Relaxed structures from a DFT study of Au on Al's site in YAl3N4 (Cm)

They can include metastable forms and reference structures, such as a clean host or a free molecule. Learned potentials proposed many of the starting structures, and made any amorphous part.

A periodic cell (Al26AuN36Y9), relaxed in r2SCAN with forces of up to 0.18 eV/Å left:
72
Lattice="0 -9.8123 0 9.1326 0 5.0285 -8.6343 -4.9061 5.0669" pbc="T T T"
Y 0.115 -9.815 0.127
N 0.062 -8.077 1.352
N 0.118 -4.909 1.381
N 0.063 -1.74 1.353
Al 1.759 -8.123 2.08
Al 1.827 -4.907 2.099
Al 1.76 -1.692 2.079
Al -1.382 -8.145 2.465
Al -1.362 -4.911 2.487
Al -1.381 -1.671 2.466
N -1.178 -9.815 3.393
N 4.817 -7.977 3.443
N 4.723 -4.907 3.429
N 4.817 -1.836 3.443
N -1.267 -6.536 3.516
N -1.266 -3.283 3.515
N -4.633 -9.815 3.943
N 1.285 -1.653 3.949
N 7.318 -9.813 4.05
N 1.286 -8.159 3.951
N -4.631 -6.529 3.982
N 1.279 -4.907 3.971
N -4.631 -3.292 3.987
Al 0.416 -9.813 4.449
Al -5.575 -4.909 4.42
Al -5.51 -11.449 4.471
Al -5.509 -8.181 4.47
Al 6.409 -8.166 4.462
Al 0.387 -6.543 4.494
Al 6.34 -4.907 4.452
Al 0.388 -3.273 4.492
Al 6.41 -1.649 4.462
Y -2.681 -9.81 4.97
Y 3.261 -8.175 4.975
Y 3.223 -4.912 5.043
Y 3.256 -1.647 4.976
Y -2.722 -13.129 5.169
Y -2.727 -6.493 5.167
N 3.37 -9.817 6.321
N -2.545 -11.408 6.355
N -2.545 -8.213 6.354
N 3.371 -6.565 6.367
N -6.227 -4.906 6.378
N 3.374 -3.257 6.368
N -5.833 -11.438 6.517
N 0.13 -9.813 6.488
N -5.831 -8.189 6.517
N 6.014 -8.17 6.508
N 0.143 -6.565 6.52
N 6.025 -4.909 6.502
N 0.141 -3.249 6.516
N 6.016 -1.648 6.509
N -2.346 -4.907 6.618
Al -0.841 -11.426 7.122
Al 5.055 -9.816 7.097
Al -0.841 -8.198 7.123
Al 5.066 -6.544 7.133
Al 5.068 -3.274 7.134
Al -0.651 -4.909 7.283
Au -4.243 -4.909 7.353
Al -4.037 -11.375 7.463
Al 1.909 -9.816 7.456
Al -4.036 -8.253 7.463
Al 1.894 -6.576 7.47
Al 1.895 -3.245 7.471
N 1.944 -4.91 8.417
N 2.033 -11.441 8.46
N 2.033 -8.193 8.46
N -1.381 -11.419 8.99
N -1.382 -8.207 8.991
Y 0.526 -11.41 10.066
Y 0.524 -8.22 10.066

A periodic cell (Al26AuN36Y9, atomic moments summing to 1.5 μB), relaxed in r2SCAN with forces of up to 0.18 eV/Å left:
72
Lattice="0 -9.8123 0 9.1326 0 5.0285 -8.6343 -4.9061 5.0669" pbc="T T T"
Y 0.13 -0.01 0.089
N 0.056 -8.102 1.345
N 0.054 -1.731 1.342
N 0.141 -4.915 1.378
Al 1.755 -8.141 2.067
Al 1.845 -4.911 2.108
Al 1.753 -1.688 2.066
Al -1.377 -8.159 2.476
Al -1.344 -4.913 2.482
Al -1.377 -1.663 2.473
N -1.191 -9.818 3.419
N 4.725 -4.908 3.434
N 4.85 -8.01 3.513
N -1.25 -6.539 3.499
N -1.246 -3.285 3.494
N 4.839 -1.799 3.507
N 1.281 -8.172 3.94
N 1.28 -1.646 3.937
N -4.633 -9.815 3.962
N -4.637 -6.533 3.964
N 1.287 -4.909 3.975
N -4.638 -3.291 3.966
Al -5.577 -4.912 4.39
Al -5.509 -11.455 4.472
Al 0.406 -9.815 4.457
Al -5.511 -8.177 4.473
Al 6.43 -8.178 4.507
Al 0.39 -6.545 4.489
Al 6.342 -4.906 4.461
Al 0.391 -3.274 4.488
Al 6.426 -1.627 4.501
Y -2.689 -9.807 5.008
Y 3.242 -8.192 4.988
Y 3.224 -4.909 5.048
Y 3.236 -1.625 4.991
Y -2.727 -6.489 5.127
Y -2.723 -3.311 5.12
N -6.243 -4.921 6.298
N -2.545 -11.427 6.367
N 3.368 -9.813 6.353
N -2.547 -8.189 6.365
N 3.376 -6.571 6.36
N 3.377 -3.248 6.361
N -5.818 -11.46 6.531
N 0.12 -9.812 6.498
N -5.817 -8.179 6.532
N 6.027 -8.177 6.525
N 0.144 -6.567 6.513
N -2.37 -4.897 6.526
N 6.029 -4.909 6.499
N 0.145 -3.245 6.512
N 6.024 -1.638 6.523
Al -0.842 -11.438 7.128
Al 5.059 -9.814 7.119
Al -0.844 -8.183 7.126
Al 5.07 -6.551 7.128
Al 5.071 -3.268 7.125
Al -0.689 -4.904 7.246
Au -4.326 -4.884 7.347
Al -4.019 -11.401 7.481
Al 1.898 -9.812 7.471
Al -4.022 -8.226 7.479
Al 1.891 -6.573 7.462
Al 1.893 -3.245 7.462
N 1.952 -4.909 8.385
N 2.03 -11.443 8.465
N 2.026 -8.186 8.469
N -1.383 -11.419 9.003
N -1.394 -8.198 9
N -1.314 -14.716 9.095
Y 0.528 -11.422 10.072
Y 0.517 -8.223 10.069

A periodic cell (Al26AuN36Y9, charge +2), relaxed in r2SCAN with forces of up to 0.16 eV/Å left:
72
Lattice="0 -9.8123 0 9.1326 0 5.0285 -8.6343 -4.9061 5.0669" pbc="T T T"
Y 0.046 -9.81 0.165
N 0.085 -8.089 1.379
N 0.115 -4.901 1.442
N 0.112 -1.713 1.383
Al 1.788 -8.087 2.095
Al 1.83 -4.909 2.139
Al 1.814 -1.73 2.092
Al -1.361 -8.126 2.527
Al -1.383 -4.903 2.533
Al -1.352 -1.689 2.521
N -1.153 -9.814 3.396
N 4.76 -4.924 3.427
N 4.946 -7.904 3.5
N 4.925 -1.92 3.469
N -1.335 -6.524 3.604
N -1.335 -3.286 3.592
N -4.581 -9.813 3.927
N -4.633 -6.543 3.943
N -4.651 -3.264 3.901
N 1.305 -8.15 3.957
N 1.271 -4.908 4.004
N 1.31 -1.664 3.953
Al -5.548 -4.908 4.334
Al -5.479 -11.428 4.428
Al 0.437 -9.816 4.449
Al -5.476 -8.203 4.442
Al 0.366 -6.538 4.501
Al 6.385 -4.917 4.467
Al 0.362 -3.276 4.5
Al 6.476 -8.014 4.589
Al 6.461 -1.805 4.566
Y 3.294 -1.649 4.947
Y -2.637 -9.831 4.974
Y 3.294 -8.167 4.955
Y 3.239 -4.914 5.036
Y -8.521 -11.382 5.074
Y -8.532 -8.233 5.076
Y -2.837 -6.403 5.282
Y -2.879 -3.432 5.279
N -2.555 -11.481 6.336
N 3.403 -9.815 6.294
N -2.552 -8.172 6.328
N -4.624 -4.674 6.279
N 3.393 -3.248 6.34
N 3.397 -6.574 6.36
N -6.073 -4.899 6.368
N -5.826 -11.428 6.515
N 0.12 -9.819 6.466
N -5.806 -8.204 6.516
N 6.07 -8.16 6.512
N 0.117 -6.569 6.518
N 6.038 -4.909 6.494
N 0.126 -3.253 6.518
N 6.071 -1.657 6.497
Al -0.834 -11.433 7.124
Al 5.093 -9.814 7.089
Al -0.834 -8.215 7.122
Al 5.1 -6.544 7.126
Al 5.098 -3.269 7.111
Al 1.942 -12.985 7.446
Al -4.039 -11.366 7.445
Al 1.919 -9.816 7.422
Al -0.153 -4.909 7.41
Al -4.029 -8.297 7.45
Al 1.938 -6.647 7.451
Au -3.357 -4.901 7.882
N 1.779 -4.91 8.34
N 2.052 -11.412 8.442
N 2.053 -8.22 8.451
N -1.28 -11.386 9.006
N -1.293 -8.25 9
N -1.387 -4.917 8.998

A periodic cell (Al26AuN36Y9, charge +2, atomic moments summing to 1.5 μB), relaxed in r2SCAN with forces of up to 0.47 eV/Å left:
72
Lattice="0 -9.8123 0 9.1326 0 5.0285 -8.6343 -4.9061 5.0669" pbc="T T T"
Y -0.011 -9.815 0.116
N 0.124 -8.135 1.374
N 0.139 -4.908 1.427
N 0.122 -1.682 1.374
Al 1.794 -8.057 2.128
Al 1.851 -4.907 2.135
Al 1.793 -1.754 2.126
Al -1.339 -8.144 2.523
Al -1.366 -4.908 2.506
Al -1.34 -1.671 2.523
N -1.174 -9.813 3.427
N 4.78 -4.905 3.405
N 4.851 -7.906 3.567
N -1.298 -6.524 3.567
N -1.3 -3.292 3.568
N 4.852 -1.903 3.565
N -4.637 -6.548 3.916
N -4.641 -3.26 3.916
N -4.582 -9.81 3.959
N 1.291 -8.154 3.962
N 1.296 -4.906 4.001
N 1.289 -1.657 3.961
Al -5.553 -4.907 4.267
Al -5.482 -11.427 4.444
Al -5.481 -8.193 4.445
Al 6.389 -4.905 4.449
Al 0.421 -9.812 4.464
Al 0.383 -6.533 4.498
Al 0.383 -3.281 4.499
Al 6.413 -8.019 4.573
Al 6.412 -1.791 4.573
Y -2.651 -9.809 5.024
Y 3.258 -8.192 5
Y 3.273 -4.91 5.026
Y 3.255 -1.624 4.998
Y -8.544 -11.406 5.08
Y -8.542 -8.222 5.081
Y -2.804 -6.407 5.209
Y -2.809 -3.409 5.207
N -4.628 -4.907 6.216
N -2.55 -11.503 6.343
N -2.55 -8.124 6.344
N 3.406 -9.816 6.361
N 3.393 -6.558 6.367
N -6.011 -4.91 6.359
N 3.392 -3.259 6.364
N -5.803 -11.441 6.526
N 0.113 -9.813 6.478
N -5.806 -8.185 6.526
N 6.089 -8.168 6.517
N 0.137 -6.567 6.507
N 6.046 -4.905 6.484
N 0.14 -3.245 6.508
N 6.087 -1.645 6.519
Al -0.831 -11.436 7.127
Al 5.103 -9.812 7.118
Al -0.832 -8.19 7.128
Al 5.105 -6.552 7.108
Al 5.103 -3.26 7.108
Al -0.248 -4.906 7.345
Al 1.93 -12.998 7.455
Al -4.019 -11.38 7.485
Al 1.909 -9.813 7.456
Al -4.022 -8.245 7.484
Al 1.929 -6.627 7.454
Au -3.253 -4.904 7.697
N 1.793 -4.907 8.358
N 2.041 -11.421 8.464
N 2.042 -8.204 8.463
N -1.42 -4.905 8.949
N -1.302 -11.4 9.002
N -1.302 -8.221 9.002

A periodic cell (Al26AuN36Y9, charge +4), relaxed in r2SCAN with forces of up to 0.41 eV/Å left:
72
Lattice="0 -9.8123 0 9.1326 0 5.0285 -8.6343 -4.9061 5.0669" pbc="T T T"
Y 0.108 -0.031 0.123
N -0.11 -8.068 1.268
N -0.018 -1.756 1.326
N 0.09 -4.915 1.437
Al 1.668 -8.102 2.008
Al 1.796 -4.913 2.144
Al 1.656 -1.814 2.077
Au 3.833 -0.506 2.21
Al -1.404 -4.929 2.521
Al -1.415 -1.676 2.504
Al -1.4 -8.135 2.568
N -1.166 -9.815 3.4
N 5.419 -8.252 3.418
N 4.719 -4.996 3.426
N 4.809 -1.819 3.467
N -1.324 -6.54 3.613
N -1.372 -3.29 3.585
N -4.614 -9.81 3.921
N 1.338 -8.171 3.894
N 1.234 -1.677 3.919
N -4.635 -6.5 4
N 1.252 -4.909 4.002
N -4.595 -3.301 3.976
Al -5.624 -4.883 4.309
Al -5.46 -11.449 4.405
Al 0.426 -9.813 4.434
Al -5.507 -8.194 4.478
Al 0.392 -6.565 4.469
Al 6.33 -4.908 4.486
Al 0.338 -3.277 4.465
Al 6.293 -1.813 4.542
Y 3.438 -8.193 4.782
Al 6.692 -7.948 4.891
Y -8.489 -11.346 5.016
Y -2.666 -9.834 4.954
Y 3.192 -1.655 4.984
Y 3.207 -4.925 5.054
Y -2.747 -6.435 5.288
Y -2.764 -3.453 5.273
N -6.372 -14.593 6.096
N 3.366 -9.729 6.225
N -2.56 -11.497 6.331
N -2.598 -8.191 6.343
N 3.395 -6.665 6.285
N 3.424 -3.263 6.366
N -5.844 -11.466 6.521
N 0.105 -9.807 6.471
N -5.863 -8.241 6.521
N 0.093 -6.597 6.465
N 6.015 -4.924 6.495
N 0.139 -3.215 6.464
N 6.022 -1.619 6.477
N 6.024 -8.149 6.609
Al -0.826 -11.409 7.108
Al 5.029 -9.8 7.09
Al -0.869 -8.22 7.111
Al 5.108 -3.28 7.136
Al 5.051 -6.536 7.168
Al -4.073 -11.321 7.337
Al -0.001 -4.903 7.276
Al 1.943 -12.963 7.41
Al 1.918 -9.777 7.395
Al 1.936 -6.715 7.387
Al -4.076 -8.285 7.485
N -2.439 -14.013 7.916
N 1.742 -4.928 8.204
N 2.087 -11.405 8.392
N 2.031 -8.213 8.468
N -1.447 -14.534 8.763
N -1.315 -11.358 9.025
N -1.411 -8.212 8.979
Y 0.504 -8.261 10.064

A periodic cell (Al26AuN36Y9, charge -2), relaxed in r2SCAN with forces of up to 0.14 eV/Å left:
72
Lattice="0 -9.8123 0 9.1326 0 5.0285 -8.6343 -4.9061 5.0669" pbc="T T T"
N 0.048 -8.1 1.338
N 0.139 -4.907 1.391
N 0.072 -1.694 1.352
Al 1.776 -8.154 2.037
Al 1.854 -4.908 2.101
Al 1.81 -1.618 2.052
Au 4.205 -0.169 2.392
Al -1.377 -8.155 2.477
Al -1.354 -4.91 2.488
Al -1.36 -1.661 2.488
N -1.207 -9.809 3.434
N 4.755 -4.917 3.398
N -1.25 -6.535 3.489
N -1.253 -3.286 3.495
N 4.794 -7.952 3.576
N 4.839 -1.926 3.623
N 1.257 -8.172 3.911
N -4.666 -6.53 3.938
N -4.659 -3.287 3.94
N 1.246 -1.645 3.922
N -4.633 -9.817 3.967
N 1.305 -4.909 3.975
Al 0.397 -9.814 4.445
Al -5.595 -4.904 4.378
Al 6.365 -4.914 4.429
Al -5.514 -11.461 4.467
Al -5.513 -8.176 4.463
Al 6.379 -8.178 4.471
Al 0.384 -6.544 4.484
Al 0.381 -3.279 4.485
Al 6.415 -1.66 4.509
Y -2.695 -9.828 5.033
Y 3.221 -8.212 4.967
Y 3.274 -4.917 5.017
Y 3.213 -1.627 4.969
Y -8.521 -14.715 5.128
Y -8.602 -11.41 5.051
Y -8.57 -8.203 5.069
Y -2.76 -6.521 5.125
Y -2.76 -3.331 5.139
N -6.274 -4.867 6.2
N 3.368 -6.569 6.343
N -2.529 -11.442 6.385
N 3.387 -9.829 6.366
N -2.525 -8.212 6.392
N -2.352 -4.933 6.392
N 3.373 -3.266 6.35
N -5.825 -11.449 6.512
N 0.139 -9.822 6.488
N -5.825 -8.182 6.51
N 6.034 -8.183 6.542
N 0.161 -6.593 6.503
N 6.026 -4.913 6.486
N 0.156 -3.244 6.503
N 6.05 -1.643 6.551
Al -0.828 -11.455 7.126
Al 5.073 -9.821 7.119
Al -0.823 -8.192 7.134
Al 5.056 -6.562 7.11
Al 5.063 -3.262 7.114
Al -0.749 -4.923 7.192
Al 1.891 -6.572 7.442
Al 1.889 -3.26 7.444
Al -4.005 -11.436 7.517
Al 1.91 -9.824 7.465
Al -4.005 -8.215 7.513
N 1.941 -4.917 8.362
N 2.024 -11.453 8.462
N 2.028 -8.194 8.456
N -1.352 -11.431 8.996
N -1.325 -8.22 9.013
N -1.339 -4.918 9.069

A periodic cell (Al26AuN36Y9, charge -4), relaxed in r2SCAN with forces of up to 0.14 eV/Å left:
72
Lattice="0 -9.8123 0 9.1326 0 5.0285 -8.6343 -4.9061 5.0669" pbc="T T T"
Y 0.09 -0.023 0.075
N -0.027 -1.768 1.317
N 0.12 -8.2 1.438
N 0.148 -4.903 1.439
Al 1.729 -1.674 1.971
Al 1.963 -8.309 2.081
Al 1.904 -4.881 2.101
Al -1.322 -8.202 2.55
Al -1.363 -4.931 2.5
Al -1.403 -1.689 2.505
Au 4.405 -9.324 2.614
N 4.606 -4.757 3.141
N -1.233 -9.869 3.516
N -1.188 -6.552 3.503
N -1.257 -3.307 3.528
N 4.758 -1.717 3.467
N -4.697 -6.563 3.918
N -4.667 -3.321 3.933
N 1.263 -1.655 3.882
N -4.627 -9.82 3.977
N 7.236 -9.74 4
N 1.281 -8.195 3.993
N 1.353 -4.922 3.993
Al 6.206 -5.184 4.29
Al -5.505 -11.47 4.421
N 5.038 -6.852 4.371
Al -5.635 -4.951 4.369
Al 6.336 -1.63 4.417
Al 0.408 -9.827 4.473
Al -5.56 -8.175 4.466
Al 0.426 -6.557 4.507
Al 0.407 -3.3 4.476
Al 6.478 -8.02 4.625
Y 3.319 -8.195 4.939
Y 3.231 -1.635 4.942
Y -2.767 -6.441 5.02
Y 3.378 -5.027 4.973
Y 9.016 -3.392 4.995
Y -2.729 -9.848 5.143
Y -2.779 -13.078 5.179
Y -8.363 -11.474 5.182
N -6.328 -5.03 6.118
N -2.545 -8.105 6.291
N 3.393 -3.315 6.288
N -5.91 -11.428 6.397
N 3.397 -9.816 6.359
N 3.268 -6.62 6.426
N -2.352 -4.899 6.35
N -2.472 -11.455 6.537
N 0.135 -9.806 6.479
N -5.863 -8.135 6.451
N 0.119 -6.571 6.531
N 0.185 -3.245 6.469
N 6.011 -1.66 6.543
N 6.096 -8.227 6.647
N 6.018 -4.939 6.56
Al 5.079 -9.83 7.144
Al -0.881 -8.159 7.109
Al 5.022 -6.603 7.053
Al 5.058 -3.31 7.106
Al -0.722 -11.46 7.167
Al -0.761 -4.884 7.186
Al -4.059 -8.056 7.408
Al 1.914 -3.285 7.4
Al 1.905 -9.813 7.451
Al 1.819 -6.582 7.478
Al -4.036 -11.509 7.597
N 2.06 -11.467 8.388
N 1.896 -4.9 8.354
N 1.949 -8.223 8.505
N -1.478 -8.23 8.94
N -1.05 -11.413 9.022

A periodic cell (Al26AuN36Y9, charge -3, atomic moments summing to 0.7 μB), relaxed in r2SCAN with forces of up to 0.22 eV/Å left:
72
Lattice="0 -9.8123 0 9.1326 0 5.0285 -8.6343 -4.9061 5.0669" pbc="T T T"
Y 0.127 0 0.07
N 0.074 -8.116 1.378
N 0.134 -4.904 1.424
N 0.068 -1.698 1.377
Al 1.858 -8.24 2.044
Al 1.85 -1.568 2.04
Al 1.859 -4.901 2.112
Al -1.354 -8.146 2.51
Al -1.373 -4.902 2.502
Al -1.356 -1.66 2.512
Au 4.173 -9.802 2.619
N 4.778 -4.9 3.377
N -1.211 -9.809 3.456
N -1.265 -6.516 3.513
N -1.265 -3.291 3.515
N 4.856 -7.791 3.694
N 4.852 -2.003 3.687
N 1.216 -8.152 3.932
N -4.66 -6.522 3.92
N -4.663 -3.277 3.922
N 1.217 -1.644 3.928
N -4.626 -9.805 3.971
N 7.281 -9.805 4.016
N 1.314 -4.898 3.99
Al -5.624 -4.9 4.319
Al 6.38 -4.898 4.423
Al -5.509 -11.45 4.457
Al 0.395 -9.804 4.459
Al -5.508 -8.16 4.456
Al 6.421 -8.139 4.531
Al 0.376 -6.529 4.494
Al 0.377 -3.269 4.494
Al 6.417 -1.658 4.528
Y -2.694 -9.805 5.046
Y 3.199 -8.199 4.951
Y 3.307 -4.897 5.012
Y 3.198 -1.599 4.95
Y -2.781 -13.121 5.143
Y -8.539 -11.416 5.093
Y -8.543 -8.206 5.089
Y -2.78 -6.489 5.143
N -6.34 -4.905 6.046
N 3.361 -6.553 6.348
N 3.363 -3.243 6.348
N -2.518 -11.426 6.398
N 3.397 -9.806 6.38
N -2.516 -8.184 6.398
N -2.396 -4.899 6.42
N -5.816 -11.435 6.502
N 0.141 -9.806 6.5
N -5.816 -8.176 6.504
N 0.134 -6.569 6.508
N 6.021 -4.899 6.476
N 0.134 -3.226 6.507
N 6.063 -8.171 6.57
N 6.061 -1.627 6.571
Al -0.817 -11.434 7.147
Al 5.081 -9.805 7.123
Al -0.816 -8.174 7.145
Al 5.054 -6.56 7.103
Al 5.056 -3.238 7.102
Al -0.778 -4.899 7.206
Al 1.873 -6.557 7.425
Al 1.873 -3.242 7.423
Al -4 -11.411 7.522
Al 1.916 -9.806 7.467
Al -4 -8.203 7.52
N 1.909 -4.899 8.31
N 2.029 -11.438 8.455
N 2.029 -8.174 8.456
N -1.289 -11.398 9.023
N -1.293 -8.207 9.021

A periodic cell (Al26AuN36Y9, charge -1, atomic moments summing to 0.8 μB), relaxed in r2SCAN with forces of up to 0.15 eV/Å left:
72
Lattice="0 -9.8123 0 9.1326 0 5.0285 -8.6343 -4.9061 5.0669" pbc="T T T"
Y 0.114 -9.816 0.099
N 0.055 -8.092 1.353
N 0.131 -4.91 1.389
N 0.056 -1.727 1.354
Al 1.769 -8.143 2.062
Al 1.843 -4.908 2.104
Al 1.77 -1.671 2.061
Al -1.379 -8.15 2.479
Al -1.354 -4.91 2.492
Al -1.378 -1.666 2.48
N -1.192 -9.815 3.421
N 4.738 -4.906 3.417
N 4.816 -7.963 3.527
N -1.259 -6.534 3.511
N -1.259 -3.284 3.51
N 4.819 -1.85 3.525
N 1.276 -8.168 3.935
N 1.276 -1.645 3.934
N -4.632 -9.814 3.96
N 7.308 -9.813 4.029
N -4.649 -6.527 3.961
N 1.292 -4.907 3.976
N -4.65 -3.291 3.963
Al 0.409 -9.813 4.45
Al -5.591 -4.908 4.41
Al 6.349 -4.907 4.444
Al -5.51 -11.454 4.47
Al -5.51 -8.176 4.469
Al 6.399 -8.168 4.478
Al 0.388 -6.543 4.491
Al 0.388 -3.273 4.49
Al 6.402 -1.646 4.478
Y -2.689 -9.813 5.011
Y 3.248 -8.188 4.976
Y 3.249 -4.911 5.029
Y 3.247 -1.631 4.975
Y -8.6 -11.415 5.05
Y -8.6 -8.217 5.05
Y -2.746 -13.127 5.15
Y -2.749 -6.499 5.151
N 3.38 -9.817 6.348
N -6.265 -4.906 6.289
N -2.538 -11.424 6.375
N -2.538 -8.202 6.375
N 3.372 -6.563 6.359
N 3.373 -3.256 6.359
N -5.828 -11.446 6.517
N 0.132 -9.814 6.49
N -5.827 -8.183 6.517
N 6.028 -8.174 6.533
N 0.157 -6.576 6.513
N -2.331 -4.907 6.508
N 6.028 -4.908 6.5
N 0.156 -3.24 6.511
N 6.028 -1.643 6.533
Al -0.835 -11.438 7.128
Al 5.065 -9.815 7.113
Al -0.835 -8.188 7.129
Al 5.063 -6.551 7.125
Al 5.064 -3.266 7.125
Al -0.682 -4.909 7.249
Au -4.303 -4.911 7.324
Al -4.02 -11.407 7.499
Al 1.909 -9.815 7.462
Al -4.021 -8.221 7.497
Al 1.896 -6.57 7.46
Al 1.896 -3.248 7.462
N 1.941 -4.91 8.391
N 2.03 -11.441 8.462
N 2.03 -8.19 8.462
N -1.363 -11.418 8.999
N -1.363 -8.207 8.999

A periodic cell (Al26AuN36Y9, charge +1, atomic moments summing to 0.7 μB), relaxed in r2SCAN with forces of up to 0.20 eV/Å left:
72
Lattice="0 -9.8123 0 9.1326 0 5.0285 -8.6343 -4.9061 5.0669" pbc="T T T"
Y 0.221 -0.059 0.159
N 0.04 -8.075 1.336
N 0.102 -4.969 1.396
N 0.063 -1.792 1.39
Al 1.76 -8.113 2.036
Al 1.812 -4.95 2.117
Al 1.728 -1.801 2.151
Au 3.834 -0.586 2.429
Al -1.384 -8.142 2.466
Al -1.383 -4.962 2.502
Al -1.371 -1.681 2.511
N 5.344 -8.366 2.949
N -1.159 -9.801 3.396
N 4.738 -5.043 3.433
N -1.294 -3.349 3.53
N -1.327 -6.58 3.597
N 4.806 -1.945 3.678
N -4.634 -9.788 3.917
N -4.641 -3.262 3.942
N 1.391 -8.166 3.954
N -4.557 -6.514 4.006
N 1.261 -4.936 3.99
N 1.19 -1.702 4.003
N 7.391 -0.113 4.123
Al -5.574 -4.884 4.341
Al -5.508 -11.419 4.409
Al 0.429 -9.8 4.46
Al 6.606 -8.263 4.542
Al -5.506 -8.15 4.478
Al 0.384 -6.57 4.503
Al 6.347 -4.965 4.484
Al 0.338 -3.322 4.516
Al 6.411 -1.711 4.587
Y 3.517 -8.202 4.777
Y -2.681 -9.571 4.926
Y 3.216 -4.917 5.042
Y -2.785 -12.985 5.101
Y 3.141 -11.468 5.065
Y -8.599 -8.255 5.057
Y -2.714 -6.228 5.354
N -6.244 -14.613 6.179
N -2.507 -11.238 6.238
N 3.371 -9.703 6.255
N 3.361 -6.653 6.284
N -2.604 -8.02 6.409
N 3.37 -3.291 6.389
N 0.079 -13.05 6.538
N -5.797 -11.46 6.509
N 0.116 -9.74 6.491
N -5.847 -8.268 6.538
N 6.018 -8.186 6.455
N 0.004 -6.486 6.524
N 6.01 -4.944 6.498
N 6.028 -1.654 6.57
Al -0.837 -11.369 7.091
Al 5.047 -9.819 7.083
Al 5.053 -6.566 7.132
N -2.698 -4.293 7.053
Al 5.074 -3.284 7.117
Al -0.884 -8.154 7.166
Al -3.986 -11.368 7.316
Al 1.914 -9.723 7.42
Al 1.868 -6.57 7.41
Al -0.684 -4.832 7.388
Al 1.879 -3.24 7.462
Al -4.051 -8.279 7.551
N 1.937 -4.917 8.345
N 2.038 -11.388 8.395
N 2.032 -8.134 8.463
N -1.382 -11.473 8.977
N -1.387 -8.264 9.029
Y 0.547 -11.415 10.027

A periodic cell (Al26AuN36Y9, charge +3, atomic moments summing to 0.7 μB), relaxed in r2SCAN with forces of up to 0.53 eV/Å left:
72
Lattice="0 -9.8123 0 9.1326 0 5.0285 -8.6343 -4.9061 5.0669" pbc="T T T"
Y -0.009 -9.814 0.154
N 0.107 -8.108 1.379
N 0.124 -4.91 1.438
N 0.106 -1.709 1.38
Al 1.765 -8.02 2.138
Al 1.836 -4.907 2.139
Al 1.766 -1.79 2.138
Al -1.353 -8.131 2.525
Al -1.375 -4.908 2.522
Al -1.353 -1.687 2.527
N -1.149 -9.814 3.397
N 4.771 -4.907 3.414
N 4.919 -7.903 3.489
N 4.923 -1.909 3.483
N -1.32 -6.527 3.595
N -1.323 -3.291 3.597
N -4.576 -9.809 3.93
N -4.628 -6.527 3.944
N -4.629 -3.275 3.94
N 1.306 -8.145 3.972
N 1.284 -4.905 4.004
N 1.308 -1.666 3.973
Al -5.58 -4.904 4.237
Al -5.473 -11.423 4.433
Al -5.473 -8.195 4.434
Al 0.437 -9.813 4.46
Al 0.375 -6.529 4.505
Al 6.388 -4.905 4.461
Al 0.374 -3.283 4.507
Al 6.452 -8.005 4.574
Al 6.453 -1.807 4.572
Y -2.635 -9.819 4.979
Y 3.296 -8.167 4.971
Y 3.26 -4.907 5.032
Y 3.299 -1.646 4.969
Y -8.53 -11.398 5.069
Y -8.528 -8.232 5.071
Y -2.798 -6.39 5.256
Y -2.809 -3.426 5.253
N -2.551 -11.489 6.326
N 3.409 -9.814 6.305
N -2.55 -8.146 6.325
N -4.704 -4.906 6.31
N 3.4 -6.561 6.372
N -6.061 -4.911 6.356
N 3.399 -3.254 6.368
N -5.809 -11.434 6.527
N 0.119 -9.813 6.468
N -5.809 -8.191 6.526
N 6.081 -8.156 6.502
N 0.118 -6.562 6.511
N 6.047 -4.906 6.491
N 0.122 -3.249 6.512
N 6.08 -1.657 6.503
Al -0.831 -11.422 7.125
Al 5.101 -9.811 7.09
Al -0.83 -8.206 7.125
Al 5.112 -6.54 7.122
Al 5.111 -3.269 7.12
Al 1.927 -12.972 7.441
Al 1.922 -9.812 7.427
Al 1.927 -6.653 7.442
Al -0.152 -4.905 7.393
Al -4.027 -11.351 7.451
Al -4.028 -8.277 7.45
Au -3.397 -4.904 7.865
N 1.76 -4.907 8.339
N 2.057 -11.41 8.449
N 2.056 -8.214 8.449
N -1.293 -11.385 9
N -1.291 -8.238 9
N -1.428 -4.906 8.955

A periodic cell (Al26AuN36Y9), relaxed in r2SCAN with forces of up to 0.13 eV/Å left:
72
Lattice="0 -9.8123 0 9.1326 0 5.0285 -8.6343 -4.9061 5.0669" pbc="T T T"
Y -0.06 -9.78 0.039
N 0.156 -8.133 1.336
N 0.154 -4.873 1.325
N 0.143 -1.625 1.324
Al 1.876 -8.159 2.051
Al 1.862 -4.884 2.066
Al 1.862 -1.626 2.05
Al -1.337 -8.148 2.447
Al -1.327 -4.881 2.437
Al -1.335 -1.634 2.457
Al 4.573 -9.829 2.56
N -1.211 -9.791 3.412
N 4.67 -8.144 3.445
N -1.214 -6.514 3.424
N 4.71 -4.906 3.423
N -1.224 -3.258 3.447
N 4.657 -1.674 3.485
N 1.309 -8.187 3.875
N 1.305 -4.885 3.919
N 1.301 -1.588 3.867
N -4.621 -9.812 3.971
N -4.64 -6.516 3.985
N -4.604 -3.307 4.02
N 7.003 -9.772 4.244
Al 0.41 -9.797 4.419
Al 0.434 -6.554 4.374
Al 6.326 -4.896 4.446
Al 0.424 -3.217 4.429
Al -5.501 -11.457 4.488
Al -5.511 -8.182 4.486
Al 6.257 -8.086 4.521
Al -5.524 -4.911 4.497
Al 6.252 -1.679 4.537
Y -2.69 -9.839 5.038
Y 3.169 -8.181 5.048
Y 3.214 -4.906 5.046
Y -2.68 -6.546 5.067
Y -2.628 -3.349 5.143
Y 3.136 -1.675 5.08
N 0.276 -12.789 6.329
N 0.271 -6.809 6.294
N -2.562 -11.473 6.395
N 3.365 -9.824 6.379
N -2.576 -8.186 6.385
N 3.402 -6.544 6.381
N 3.395 -3.305 6.43
N -5.808 -11.431 6.506
N 0.117 -9.798 6.495
N -5.807 -8.165 6.502
N 6.016 -8.142 6.545
N -5.797 -4.9 6.489
N 6.045 -4.899 6.497
N -2.534 -4.992 6.562
N 6.021 -1.653 6.553
Al -0.821 -11.431 7.096
Al 5.065 -9.81 7.132
Al -0.851 -8.213 7.1
Al 5.081 -6.521 7.14
Al 5.084 -3.287 7.167
Al 1.899 -6.617 7.431
Au -0.678 -5.182 7.424
Al 1.83 -3.224 7.421
Al -4.057 -11.436 7.499
Al 1.883 -9.824 7.492
Al -4.057 -8.182 7.51
N 1.799 -4.937 8.355
N 2.027 -11.455 8.489
N 2.022 -8.193 8.477
N -1.424 -11.432 8.994
N -1.436 -8.163 8.995
Y 0.509 -11.417 10.074
Y 0.501 -8.154 10.064
